Simulation summary

| crystal | space group | system | method | remark | result |
|---|---|---|---|---|---|
| monoclinic ordered CSi0.5Ge1.5 | Cm, No. 8 | - | DFT-PBEsol | - | lowest optical phonon frequency at Γ (imaginary shown as negative) 86.08 1/cm |
| cubic Cu3 Li1 Te4 Ti1 | P-43m, No. 215 | under biaxial strain of +4.5% in the (111) plane, other dimensions fixed | DFT-PBEsol | - | lowest optical phonon frequency at Γ (imaginary shown as negative) 60.72 1/cm; direction-averaged optical dielectric constant 8.935; mean long-wavelength refractive index 2.989 |
| monoclinic Mo2 S2 Se1 Te1 | Cm, No. 8 | -1% (100) biaxial strain | HSE06+D3(BJ) | - | lowest optical phonon frequency at Γ (imaginary shown as negative) 118.7 1/cm |
| rhombohedral La1 Ni1 Si2 | R-3m, No. 166 | - | MACE-MPA-0 (machine-learned potential) | - | lowest optical phonon frequency at Γ (imaginary shown as negative) 132.6 1/cm |
| Sc4SiSe3 | I4/mmm | +1% uniaxial strain along [100] | PET-OMAD-S (machine-learned potential) | - | lowest optical phonon frequency at Γ (imaginary shown as negative) 89.82 1/cm |
| SrVF6 | R-3m | +1% biaxial strain in the (11-20) plane | DFT (r2SCAN) | - | lowest optical phonon frequency at Γ (imaginary shown as negative) -209.4 1/cm |
| rhombohedral Sr4 Te3 | R-3m, No. 166 | under uniaxial strain of +1% in the [11-20] direction | DFT-PBEsol | - | lowest optical phonon frequency at Γ (imaginary shown as negative) 38.18 1/cm |
| cubic Al1 Ti1 | Fd-3m, No. 227 | - | HSE12 | doubtful | lowest optical phonon frequency at Γ (imaginary shown as negative) 178.2 1/cm |
| trigonal ordered ZnS0.25Te0.75 | P3m1, No. 156 | - | DFT-PBEsol | - | lowest optical phonon frequency at Γ (imaginary shown as negative) 33.76 1/cm; mean phonon thermal conductivity κph at a temperature of 300 K 6.527 W/m·K; in-plane (⊥ c) lattice thermal conductivity at 300 K 6.723 W/m·K; lattice thermal conductivity parallel to c (300 K) 6.135 W/m·K; isotropic average of the lattice thermal conductivity tensor at 300 K in the absence of isotopic disorder 6.702 W/m·K |
| hexagonal Ag1 As2 Ba2 Ni1 | P-6m2, No. 187 | - | PET-OMat-S (machine-learned potential) | - | lowest optical phonon frequency at Γ (imaginary shown as negative) 60.57 1/cm |
| stannite Cu2HgGeS4 | I-42m | - | MACE-MPA-0+D3(BJ) (machine-learned potential) | - | lowest optical phonon frequency at Γ (imaginary shown as negative) 35.39 1/cm |
| monoclinic Ca2 N4 Sn1 Zr1 | P2/m, No. 10 | - | hybrid DFT (HSE06) | - | lowest optical phonon frequency at Γ (imaginary shown as negative) 94.00 1/cm |
| tetragonal Al3 Os4 Si1 | P4/mmm, No. 123 | - | hybrid DFT (HSE06) | - | lowest optical phonon frequency at Γ (imaginary shown as negative) 71.58 1/cm |
| monoclinic Al6 Mo1 Ti4 W1 | C2/m, No. 12 | under uniaxial strain of -0.8% in the [010] direction | EAM (force field) | - | lowest optical phonon frequency at Γ (imaginary shown as negative) 28.47 1/cm |
| BaOsO3 | Pm-3m | at 16 GPa | DFT (r2SCAN) | - | lowest optical phonon frequency at Γ (imaginary shown as negative) 145.0 1/cm |
| monoclinic Ag2 Ge1 O3 | Cc, No. 9 | - | DFT (r2SCAN) | - | lowest optical phonon frequency at Γ (imaginary shown as negative) 19.33 1/cm |
| trigonal Ba1 La1 P2 Pd2 | P-3m1, No. 164 | - | PET-OMat-S (machine-learned potential) | - | lowest optical phonon frequency at Γ (imaginary shown as negative) 65.78 1/cm |
| rhombohedral ordered ZnS0.75Te0.25 | R3m, No. 160 | under uniaxial strain of -4.5% in the [0001] direction | Stillinger-Weber (force field) | - | lowest optical phonon frequency at Γ (imaginary shown as negative) 59.88 1/cm |
| YCuGa5 | P4/mmm | - | DFT-PBEsol | - | lowest optical phonon frequency at Γ (imaginary shown as negative) 71.62 1/cm |
| cubic Bi1 In4 Sb3 | P-43m, No. 215 | +4.5% (001) biaxial strain | MACE-MPA-0 (machine-learned potential) | - | lowest optical phonon frequency at Γ (imaginary shown as negative) 38.06 1/cm |
| rhombohedral B1 Se1 Ta1 | R-3m, No. 166 | - | r2SCAN+D3(BJ) | - | lowest optical phonon frequency at Γ (imaginary shown as negative) 93.86 1/cm |
| triclinic Bi1 La3 O12 Sc4 | P1, No. 1 | - | DFT (r2SCAN) | - | lowest optical phonon frequency at Γ (imaginary shown as negative) 35.55 1/cm; direction-averaged optical dielectric constant 4.857; mean long-wavelength refractive index 2.204 |
| orthorhombic In1 O4 Sc1 Zn1 | Imma, No. 74 | - | DFT (r2SCAN) | - | lowest optical phonon frequency at Γ (imaginary shown as negative) 83.67 1/cm; mean phonon thermal conductivity κph at a temperature of 300 K 15.20 W/m·K; isotropic average of the lattice thermal conductivity tensor at 300 K in the absence of isotopic disorder 15.31 W/m·K |
| orthorhombic P3 Sn1 | Pmm2, No. 25 | using the SnAs3 cell parameters | HSEsol | - | lowest optical phonon frequency at Γ (imaginary shown as negative) -269.1 1/cm |